Calculated properties

compound  space group  system  functional  mean outward shift of the defect site's first shell of neighbours [Å]  largest shift of a host atom [Å]
In$_2$Ga$_3$Al$_2$Sb$_7$  Imm2, No. 44  neutral point defect V$_{\mathrm{Ga}}$ (site 3 of 3), supercell of 28 atoms  DFT (r2SCAN)  -0.187  0.253